First-principles data

orthorhombic Mn2PtNi [Pmmm] (+1.5% biaxial strain in the (001) plane) was studied in DFT-LDA (remark: doubtful), where its density of states within about 0.2 eV of the Fermi level equals 1.341 states/eV per atom, its mean Fermi velocity equals 2.135 10⁵ m/s, its energy relative to the unstrained cell equals 8.837 meV/atom and its mean in-plane stress, positive in tension equals 8.361 GPa.
Within DFT (PBE), tetragonal InBSb2 [P-4m2] is found to have a density of states within about 0.2 eV of the Fermi level of 0.142 states/eV per atom.
hexagonal tungsten phosphide [P63/mmc] (at 2.5 GPa, started as wurtzite) was studied in r2SCAN meta-GGA, where its density of states within about 0.2 eV of the Fermi level equals 0.903 states/eV per atom and its mean Fermi velocity equals 4.322 10⁵ m/s.
Within DFT-LDA, tetragonal ordered Cu2Sb0.5As0.5 [P4mm] is found to have a density of states within about 0.2 eV of the Fermi level of 0.341 states/eV per atom.